{"compound": "a free-standing (100) film of 8 cation layers cut from tetragonal (P42/nmc) ZrO2", "system": "indexed on a 3.6 × 3.6 × 5.2 Å cell, with 1 × (O replaced by 2 Cl) on each face per 37 Å² cell", "method": "r²SCAN+rVV10", "remark": "not checked against measurements", "deviation of the cation interplanar spacing d_1,2 from its bulk value (planes indexed from the surface, averaged over the two film surfaces) [%]": -13.1, "deviation of the cation interplanar spacing d_2,3 from its bulk value (planes indexed from the surface, averaged over the two film surfaces) [%]": 7.8, "deviation of the cation interplanar spacing d_3,4 from its bulk value (planes indexed from the surface, averaged over the two film surfaces) [%]": -2.6, "deviation of the cation interplanar spacing d_4,5 from its bulk value (planes indexed from the surface, averaged over the two film surfaces) [%]": 2.2}
{"compound": "free-standing HfO2 slab (parent phase: polar orthorhombic Pca21, orientation: (100), cation layers: 6)", "system": "c-axis polarization, NH-for-O substitution on both sides of the slab (2 per side, cell area 25 Å²)", "method": "r²SCAN+rVV10", "remark": "not checked against measurements", "deviation of the cation interplanar spacing d_1,2 from its bulk value (planes indexed from the surface, averaged over the two film surfaces) [%]": -3.1, "deviation of the cation interplanar spacing d_2,3 from its bulk value (planes indexed from the surface, averaged over the two film surfaces) [%]": 0.3, "deviation of the cation interplanar spacing d_3,4 from its bulk value (planes indexed from the surface, averaged over the two film surfaces) [%]": 0.3}
{"compound": "free-standing Hf0.5Zr0.5O2 slab (parent phase: polar orthorhombic Pca21, orientation: (100), cation layers: 6)", "system": "alternating hafnium and zirconium planes, polar along c, 1 by 2 cell, both faces bare", "method": "r²SCAN+rVV10", "remark": "this method missed its lab check", "expansion (+) or contraction (−) of the 1–2 cation layer spacing relative to bulk (numbering starts at the face the polarization points toward) [%]": 1.1, "expansion (+) or contraction (−) of the 2–3 cation layer spacing relative to bulk (numbering starts at the face the polarization points toward) [%]": 0.8, "expansion (+) or contraction (−) of the 3–4 cation layer spacing relative to bulk (numbering starts at the face the polarization points toward) [%]": 0.5, "expansion (+) or contraction (−) of the 4–5 cation layer spacing relative to bulk (numbering starts at the face the polarization points toward) [%]": 0.8, "expansion (+) or contraction (−) of the 5–6 cation layer spacing relative to bulk (numbering starts at the face the polarization points toward) [%]": 1.5}